{"compound": "Si vacancy with added 3 H near the interface of SiO2 on Si(001) (model 2)", "system": "2.7 Å from interface 1 on the Si side", "method": "DFT-HSE06", "remark": "one site in one model; includes a wider rearrangement of the stack; this method missed its lab check", "transition level above valence band of Si (+1/0) [eV]": 0.30}